Computed values

* Ag<sub>3</sub>CuI<sub>4</sub> [P-43m, no. 215], (110) biaxial strain, ε = +1.6%: MACE-MPA-0 (machine-learned potential) total energy per atom referenced to zero strain 2.118 meV per atom, average in-plane stress (σ<sub>xx</sub> + σ<sub>yy</sub>)/2 (tensile > 0) 0.619 GPa
* ZrTi3Nb2N6 [P4/mmm]: PET-OMat-S (machine-learned potential) enthalpy of formation -1.47 eV atom⁻¹
* AlB<sub>3</sub>N<sub>2</sub>P<sub>2</sub>, atomically thin sheet, in-plane ε<sub>xx</sub> = ε<sub>yy</sub> = +1.5%: PBEsol total energy per atom referenced to zero strain 5.665 meV per atom, mean in-plane stress (σ<sub>xx</sub> + σ<sub>yy</sub>)/2 (negative in compression) 3.246 N/m
* ordered Hf<sub>0.5</sub>Zr<sub>0.5</sub>O<sub>2</sub> [P-4m2, no. 115]: r2SCAN+SOC cell volume per atom 11.2 Å^3/atom
* TiRuCoNi [F-43m, no. 216]: PET-OMat-S (machine-learned potential) enthalpy of formation -0.15 eV atom⁻¹
* alpha-NaFeO2-type KBiS<sub>2</sub>: PBE enthalpy of formation -0.80 eV atom⁻¹
* Sn4SeTe3 [P4/mmm], -3% biaxial strain in the (001) plane: PET-OMat-S (machine-learned potential) total energy per atom referenced to zero strain 21.39 meV per atom, average in-plane stress (σ<sub>xx</sub> + σ<sub>yy</sub>)/2 (tensile > 0) -3.977 GPa
* Ba<sub>2</sub>HfMnO<sub>6</sub> [P4/mmm, no. 123]: PBE (remark: not the ground state) enthalpy of formation -2.75 eV atom⁻¹